Simulation summary

FeMoPBi in P3m1, +2.25% shear strain between [0001] and [1-100]; GGA-PBE; computed energy gap 0.00 eV
B2Al3P2As3 in Imm2; GGA-PBEsol; K0 97 GPa